Computed values

Crystal; Space group; Case; Method; Remark; Isotropic ²⁹Si hyperfine coupling a [MHz]; Axial ²⁹Si hyperfine coupling b (A∥ = a + 2b) [MHz]
4H-SiC; P63mc; interstitial C next to interstitial F, 4H polytype, charge -2, spin 1/2, about Cs symmetry, nucleus: Si with 5 C at 1.90 to 1.93 Å, 1.93 Å from the atom with the most spin; DD-PBE0 on HSE06 geometries; the isotropic part lacks core polarization; 44.4; -3.21
diamond cubic Si; Fd-3m; Cl on Si's site, charge +2, spin 1/2, about C2v symmetry, nucleus: Si with 4 Si at 2.35 to 2.37 Å, 3.54 Å from the atom with the most spin, mean of 2 alike; HSE06; the isotropic part lacks core polarization; -15.3; -0.97